Computed values

With derived from G0W0 from r2SCAN, we obtain for In<sub>2</sub>Mg<sub>2</sub>Te<sub>5</sub> (No. 164) a calculated absolute difference between the G0W0 band gap and 1.7 eV of 0.36 eV. Calculations on MoWS<sub>4</sub> (No. 187) (start: r²SCAN) with derived from G0W0 from r2SCAN yield a calculated absolute difference between the G0W0 band gap and 1.7 eV of 0.01 eV. Calculations on SnAsBr (P3m1) (start: r²SCAN) with derived from G0W0 from r2SCAN yield a calculated absolute difference between the G0W0 band gap and 1.7 eV of 0.47 eV. Calculations on half-Heusler ZnLiN (start: r²SCAN) with derived from G0W0 from r2SCAN yield a calculated absolute difference between the G0W0 band gap and 1.7 eV of 0.22 eV. Calculations on AuCN (No. 183) with derived from G0W0 from r2SCAN yield a calculated absolute difference between the G0W0 band gap and 1.7 eV of 0.82 eV. With derived from G0W0 from r2SCAN, we obtain for Ta<sub>2</sub>MgS<sub>4</sub> (No. 44) a calculated absolute difference between the G0W0 band gap and 1.7 eV of 1.09 eV. With derived from G0W0 from r2SCAN, we obtain for In<sub>2</sub>MgTe<sub>4</sub> (No. 121) (start: r²SCAN) a calculated absolute difference between the G0W0 band gap and 1.7 eV of 0.01 eV.